Calculated properties

Q: What does LDA on r2SCAN+rVV10 geometries give for Ta dopant on the Hf site at the 180° (010) domain wall in orthorhombic Pca2_1 Hf₀.₅Zr₀.₅O₂ (tetragonal pattern preserved, polar layers aligned, layered cation ordering alternating along c, charge state +1, defect at (0, 0, 0) in the nonpolar parent cell, one defect per 53 Å² of wall area, wall motion with O remaining inside its cation tetrahedron) (remark: not checked against measurements; uncorrected for its images' field, which can attract the wall; may be far too low, as this method favours a form midway through the step)?
A: The activation energy of the single wall step that crosses the defect, taken in the easier direction is 0.255 eV and the migration barrier for the domain-wall step through the defect, harder direction is 0.305 eV.

Task: estimate the r2SCAN+rVV10 result for an O vacancy at the 180° domain wall on (010) in polar orthorhombic (Pca2₁) HfO₂ (with the tetragonal pattern kept and the polar layers in register, at -2% biaxial strain across the polar axis, charge 0, defect at (0.25, 0.75, 0.25) of the non-polar parent's cell, 3-fold O site, one defect per 52 Å² of wall, wall moving with oxygen staying in its cation tetrahedron) (remark: not checked against measurements).
Answer: activation energy of the single wall step that crosses the defect, taken in the easier direction 0.063 eV, migration barrier for the domain-wall step through the defect, harder direction 0.063 eV, maximum cumulative energy rise as the domain wall passes the defect, easier direction 0.230 eV, overall energy barrier for the domain wall to pass the defect, harder direction 0.231 eV and activation energy for motion of an equal area of pristine domain wall 0.163 eV

Q: What does HSE06 on r2SCAN+rVV10 geometries give for polar orthorhombic Pca2₁ ZrO₂ with Al on an Zr site paired with a vacant O site at the 180° domain wall on (010) (tetragonal distortion in antiphase across a Pbca-like boundary, polar layers not offset, net charge +1, pair at nonpolar parent coordinates (0, 0, 0) and (-0.25, -0.25, -0.25), O site of coordination number 3, 54 Å² of boundary per pair, boundary motion with O traversing the cation plane) (remark: not checked against measurements; the defect partly reverses its neighbours; the defect changes its form as the wall passes; a layer can be half reversed, so the wall's places are only nominal; a lower form, in which an atom hops or much of the host moves, isn't counted; uncorrected for its images' field, which can attract the wall)?
A: The activation energy of the single wall step that crosses the defect, taken in the easier direction is 0.460 eV, the migration barrier for the domain-wall step through the defect, harder direction is 0.575 eV, the maximum cumulative energy rise as the domain wall passes the defect, easier direction is 1.130 eV and the overall energy barrier for the domain wall to pass the defect, harder direction is 1.489 eV.